{"compound": "bare (101̄0) facet of hexagonal wurtzite ZnO", "system": "surface Zn atom (bonded to 3 O, and to Si of the adsorbate; 0.3 Å above the adsorbate-free surface's top heavy atom) beside the adsorbed product of the step Si2Cl6 → SiCl3* + SiCl3* (SiCl3 = trichlorosilyl), coverage 0.75 per nm²", "method": "r2SCAN+rVV10", "remark": "the product may have lower forms", "smallest bonded Zn–O distance [Å]": 1.98, "max. Zn-O bond distance [Å]": 2.17, "d(Zn–Si_ads) [Å]": 2.39}
{"compound": "I loss from SiI₃OCH₃* to give SiI₂OCH₃* and I* on the Si-terminated (101̄2) facet of NbSi₂ already carrying 11.7 O adatoms per nm²", "system": "1.53 nm² cell", "method": "rev-vdW-DF2", "remark": "the layer has a lower arrangement that the search missed; the surface itself rearranges; the layer rearranges into a higher form than its reference, and a lower one may exist; may include a further rebuilding of the surface", "TS Si···I distance (bond cleavage) [Å]": 2.63, "abs(ν_imag) at the TS, rigid slab [cm-1]": 17, "net QTAIM charge on the adsorbate in the transition state [e]": -0.17, "zero-point energy correction to the forward activation energy [eV]": -0.02}
{"compound": "rutile SnO2", "space_group": "P42/mnm", "system": "Ca on Sn's site, charge +1, spin 3/2, about Cs symmetry, nucleus: Ca with 6 O at 2.16 to 2.36 Å, part of the defect, 2.29 Å from the atom with the most spin", "method": "r2SCAN on HSE06 geometries", "remark": "the ground state is unsure; the isotropic part lacks core polarization", "isotropic ⁴³Ca hyperfine coupling a [MHz]": 3.05, "anisotropic ⁴³Ca hyperfine constant b (A∥ = a + 2b) [MHz]": -0.07}
{"compound": "polar Pca2_1 Hf₀.₅Zr₀.₅O₂(001) slab between the (110) faces of two tungsten electrodes shorted together", "system": "8 cation planes thick, ordered alloy, bcc W strained to fit the film, single domain, polarization counted from cubic fluorite, with Sn in place of all the outermost cations at its top interface, polarized toward the top interface, at the interface that the polarization points away from", "method": "r2SCAN+rVV10", "remark": "not checked against measurements; an interface reacted", "interface distance d from the film's terminal cations to the electrode's first atomic layer [Å]": 2.82, "intralayer buckling of the electrode's 1st layer [Å]": 0.23, "net Bader charge on the half of the electrode adjacent to the interface [e/nm²]": 3.40, "mean QTAIM charge of the outermost O atoms in the film [e]": -1.25, "height of the film's outermost O atom relative to its last cation plane [Å]": 1.49}
{"compound": "solid BiGa(tBu)3(Et)3", "system": "molecular crystal, space group P21/c, 4 formula units per primitive cell", "method": "r2SCAN+rVV10//rev-vdW-DF2", "remark": "the same calculation in rev-vdW-DF2 missed its lab check on differences between like compounds", "E_sub (no ZPE or thermal corrections) [kJ/mol]": 127.1, "ΔH_sub(298 K) estimated as ΔE_static − 2RT [kJ/mol]": 122.2}
{"compound": "metathesis reaction Si(OCH₃)₄(g) + SiH₃N(CH₃)₂(g) → Si(N(CH₃)₂)(OCH₃)₃(g) + SiH₃OCH₃(g)", "method": "ωB97M-V//ωB97X-D3(BJ)", "remark": "not checked against measurements", "singlet TS enthalpy at 298 K with respect to the isolated reactants (step 2 of 2) [kJ/mol]": 24.4}
{"compound": "wurtzite GaN", "space_group": "P63mc", "system": "Li on Ga's site next to Si on Ga's site, charge 0, spin 1/2, about Cs symmetry, nucleus: Li with 3 N at 1.95 to 2.02 Å, part of the defect, 2.47 Å from the atom with the most spin", "method": "HSE", "p contribution to the site's PAW-sphere spin magnetisation [electrons]": 0.001}
{"compound": "extra oxygen atom in an interstitial position near the boundary between Al₂O₃ (amorphous) and In₂O₃(001) (bixbyite)", "system": "0.0 Å into the amorphous Al2O3 from interface 2, bonded to 1 Al + 1 In + 1 O at charge +2, bonded to 4 In at charge -2", "method": "r²SCAN", "remark": "one site in one model; a metastable level in HSE06; the glass itself may hold the carrier; not converged with the cell's size; the same calculation in HSE06 missed its lab check", "+2/+1 transition level above the VBM of bixbyite In₂O₃ [eV]": 0.58}
{"compound": "bare germanium (100) with p(2×2) dimer buckling", "system": "one impact of a neutral 50 eV Ar atom, incident along the normal, aimed at a point 0.1 Å from the middle of the widest gap between the top atoms, on a line that passes 1.88 Å from Ge 1.6 Å below the top and 0.26 Å from Ge 3.0 Å below the top, slab at 0 K, depths below the host's highest atom, negative above it", "method": "r2SCAN molecular dynamics", "remark": "one trajectory, not a mean", "PE gain (t = 650.5 fs) [eV]": 4.82}
{"compound": "monoclinic hafnium(IV) oxide", "system": "complex of Hf-site Nb and Hf-site La, charge -1, spin 1/2, about C1 symmetry, nucleus: Hf with 7 O at 2.06 to 2.26 Å, 3.42 Å from the atom with the most spin", "method": "DD-PBE0 on HSE06 geometries", "spin density integrated over the atom's Voronoi cell [electrons]": 0.005}
{"compound": "SiGe (F-43m) with 6.25% of the Si atoms replaced by Zn (1.5×10²¹ cm⁻³)", "system": "ordered alloy, periodic array of neutral dopants, at the undoped r2SCAN lattice, no spin-orbit coupling", "method": "r²SCAN", "remark": "the same calculation in HSE06 missed its lab check", "conductivity effective mass of the undoped host with the same number of holes in the rigid-band model [mₑ]": 0.390, "unscreened plasma frequency ħω_p (rigid-band model of the undoped host, same hole density) [eV]": 3.22}
{"compound": "Si(100)-(2×1), with one Cl on each dimer atom", "system": "etch step (*Si)2(*SiCl)SiCl + Cl(g) → (*Si)(*SiCl)SiCl2 + *Si• (Cl• breaking the Si-Si back bond; biaxially strained by +2%), 1.23 nm² cell", "method": "transition-state theory on HSE06-D3(BJ)//r2SCAN+rVV10", "remark": "this method missed its lab check on barriers; a barrierless path may exist; semilocal DFT tends to lower or remove radicals' barriers; the saddle may be that of another motion", "log10 of the rate constant (s⁻¹) from the adsorbed state at 25 °C": 11.1, "log10 of the rate constant (s⁻¹) from the adsorbed state at 250 °C": 11.5}